Computed values

When cubic TmBa₂₆O₂₆N (space group Fm3̄m, no. 225) (temperature: 300) is calculated with Boltzmann equation in PET-OMat, on a structure that the potential relaxed and DFT didn't, the mean relative phonon linewidth at 300 K (BTE, machine-learning potential) is 12.93 %.